DFT results

α-AlPO4 (-1.5% uniaxial strain along [11-20]) was studied in CHGNet 0.3.0 (machine-learned potential), where its strain energy per atom equals 0.397 meV atom⁻¹ and its uniaxial tensile stress (negative in compression) equals -0.662 GPa.
W2SeTe3 [#156] (-0.8% biaxial strain in the (0001) plane) was studied in SevenNet-l3i5+D3(BJ) (machine-learned potential), where its strain energy per atom equals 1.529 meV atom⁻¹ and its mean in-plane stress (negative in compression) equals -1.331 GPa.